Formula	System	Method	Remark	Result
gas-phase reaction WOI4 → WOI3 + I	-	ωB97M-V//PBE0-D3(BJ)	not checked against measurements; unsure, as CCSD(T) disagrees	heat of reaction, ΔH, at 298 K 86.4 kJ mol⁻¹
dissociation of adsorbed Ru(PF₃)₃ into adsorbed Ru(PF₃)₂ and adsorbed PF₃ on the Ru/Si-terminated (110) surface of CsCl-type RuSi	-	RPBE//rev-vdW-DF2	this method puts whole depositions too far uphill	reaction energy with each species adsorbed separately 0.04 eV
P-doped silica glass (PSG, atomic P/Si = 1/8, Si₃₂P₄O₇₄ supercell)	one CH4 molecule, static, min.-energy site, 1 cell, d(center–nearest atom) = 3.27 Å in pristine glass, min. contact d(H···O) = 2.67 Å	r²SCAN+rVV10	the glass is a bond-switching model	harmonic vibrational frequency of the guest's 13th highest mode with the glass atoms frozen 130 cm-1; harmonic vibrational frequency of the guest's 14th highest mode with the glass atoms frozen 100 cm-1; harmonic vibrational frequency of the guest's 15th highest mode with the glass atoms frozen 70 cm-1
amorphous mixed oxide of indium, gallium and zinc in the atomic proportions 4:1:1	O atom (bonded to 3 In; 2.99 Å from the defect) at an O vacancy (charge 0; the missing O was bonded to 3 In and 1 Zn; nearest metals In at 1.9 Å, In at 2.0 Å, In at 2.4 Å, Zn at 2.7 Å and Ga at 3.6 Å)	LAK on r²SCAN geometries	such values missed their lab check; a learned potential made the glass; it may ionize in a larger cell	¹⁷O C_Q 3.86 MHz